Calculated properties

HISS predicts that rhombohedral Mo2CrC2 (space group R-3m) (constrained to the VMo2C2 lattice) has a N(E) within ~0.2 eV of EF of 0.281 states/eV per atom, a spin polarisation near the Fermi level of -21.34 % and a maximum spin magnetic moment on a single atom of 2.504 Bohr magnetons.
r²SCAN gives Sn3Ge7 (space group I-4m2) a N(E) within ~0.2 eV of EF of 0.064 states/eV per atom.